| Formula | Space group | System | Functional | Remark | Result |
|---|---|---|---|---|---|
| Hf3Te2 | I4/mmm | sheet, 1 layer | HSE06+D3(BJ) | doubtful: it includes the strain energy of another functional's geometry | ΔHf -0.57 eV/atom |
| Ti₂WMn₃ | P4/mmm | - | DFT (PBEsol) | - | bulk modulus B 231 GPa |
| Sc₃AuGa₂ | P4/mmm | (110)-oriented surface, slab thickness = 7.2 Å | rev-vdW-DF2 | - | work function Φ 4.14 eV |
| Cu₃AsTe₄ | Pmn2₁ | Sb atom occupying an As lattice site (SbAs), 1 of 4 replaced | DFT (PBEsol) | - | density of states N(E) averaged over approximately EF ± 0.4 eV 0.437 states/eV per atom |
| BiAsS3 | Pnma | (001) surface, 6.5 Å film | DFT (r2SCAN) | - | CBM depth below vacuum 4.66 eV |
| NiAuSn6 | R-3 | (10-10) surface, 9.2 Å film | TM | - | work function Φ 4.04 eV |
| ordered CaSn₀.₅Ge₀.₅Se₂ | P2/m | Al atom occupying a Ge lattice site (AlGe), 1 of 4 replaced | SevenNet-0 (machine-learned potential) | - | substitution energy -0.73 eV |
| MgZrPtAg | F4̄3m | Ta atom occupying a Zr lattice site (TaZr), 1 of 8 replaced | hybrid DFT (HSE06) | - | density of states N(E) averaged over approximately EF ± 0.4 eV 0.510 states/eV per atom |
| LaPdP | P6₃/mmc | (112̄0)-oriented surface, slab thickness = 6.3 Å | DFT (r2SCAN) | - | average distance from each atom to its closest neighbor 2.607 angstrom; slab thickness between the outermost nuclei 4.410 angstrom; minimum nearest-neighbour distance 2.392 angstrom |
| TlFeSe₂ | C2/m | (100)-oriented surface, slab thickness = 10.3 Å | hybrid DFT (HSE06) | not the ground state; doubtful | density of states N(E) averaged over approximately EF ± 0.2 eV 0.266 states/eV per atom |
| Cs₄LiNi₅S₈ | Cm | pair in the far arrangement | DFT (r2SCAN) | - | largest local spin magnetic moment μ_spin 0.290 Bohr magnetons; pairwise interaction energy ΔE_int (positive = repulsive) -0.036 eV |
| barium disilicide | P6/mmm | (101̄1)-oriented surface, slab thickness = 8.7 Å | hybrid DFT (HSE06) | - | density of states N(E) averaged over approximately EF ± 0.2 eV 0.320 states/eV per atom |
| MgPbSSe | C2/m | - | DFT (PBEsol) | - | cell volume per atom 22.9 Å3/atom |
| RuPtP | - | (110) surface slab, ~8 Å thick, outermost Pt replaced by Ir | DFT (PBEsol) | - | average distance from each atom to its closest neighbor 2.347 angstrom; vertical height h between the lowest and highest atoms 5.843 angstrom; shortest interatomic distance between a substituted site and the remainder of the film 2.314 angstrom |
| GeGa₂Te₄ | I4̄ | - | MS1 | - | ΔHf -0.15 eV/atom |
| ordered Ta₂Ge₀.₅Si₀.₅ | P4/mcc | (101)-oriented surface, slab thickness = 5.9 Å | BEEF-vdW | - | density of states N(E) averaged over approximately EF ± 0.2 eV 0.930 states/eV per atom |
| NaLuPo₂ | R3̄m | (112̄0)-oriented surface, slab thickness = 8.8 Å | PBEsol+D3 | - | ionization energy 4.50 eV |
| ordered Mg₃In₀.₅Al₀.₅ | P4/mmm | Sn atom occupying a Mg lattice site (SnMg) (next to 4 In and 8 Mg), 1 of 24 replaced | r2SCAN+rVV10 | - | density of states N(E) averaged over approximately EF ± 0.4 eV 0.395 states/eV per atom |
| iridium diphosphide | P2₁/c | (010)-oriented surface, slab thickness = 14.5 Å | hybrid DFT (HSE06) | - | calculated Eg^dir 0.686 eV |
| Ti₂MoAl₃ | Cmmm | (100)-oriented surface, slab thickness = 8.1 Å | hybrid DFT (HSE06) | doubtful: it includes the strain energy of another functional's geometry | γ_surf 1.77 J m⁻² |
| CaPt₂Ga₂ | I4/mmm | (100)-oriented surface, slab thickness = 6.1 Å | PET-OMat-S (machine-learned potential) | - | γ_surf 0.90 J m⁻² |
| Ti2WAl | Fm-3m | Hf substituting for Ti, 1 in 16 | DFT (r2SCAN) | - | density of states N(E) averaged over approximately EF ± 0.4 eV 0.614 states/eV per atom |
| Ga₁₀Al₆PSe₁₃S₂ | P3m1 | pair in the far arrangement | DFT-LDA | doubtful: it includes the strain energy of another functional's geometry | pairwise interaction energy ΔE_int (positive = repulsive) -0.363 eV |
| Ti₄Mo₃ | C2/m | (100)-oriented surface, slab thickness = 9.5 Å | EAM (force field) | - | γ_surf 1.96 J m⁻² |